Computed values

| Crystal | Symmetry | Case | Theory | Result |
|---|---|---|---|---|
| hexagonal Mg$_2$PdAl | P6$_3$/mmc | - | r2SCAN meta-GGA | formation enthalpy -0.51 eV per atom |
| PbSi2Ge2O9 | Ama2 | - | MACE-MPA-0 (machine-learned potential) | ω$_{max}$(Γ) of the simulation cell 1028 cm^-1 |
| trigonal RbKCd$_2$As$_2$(11$\bar{2}$0) surface | P$\bar{3}$m1 | 6.8 Å thick layer | r2SCAN meta-GGA | E$_{vac}$ − E$_{CBM}$ 3.31 eV |
| monoclinic RuOs$_3$P$_2$O$_{10}$ | C2/m | - | MACE-MPA-0 (machine-learned potential) | ω$_{max}$(Γ) of the simulation cell 923.7 cm^-1; mixing energy relative to Os$_2$PO$_5$ and Ru$_2$PO$_5$ in the I41/amd structure -4.288 meV/atom |